Computed values

Q: What does hybrid DFT (HSE06) give for Co2Ni3Cu2 (space group #8)?
A: The density of states within about 0.4 eV of the Fermi level is 0.308 states/eV per atom and the largest spin moment on one atom is 2.298 μB.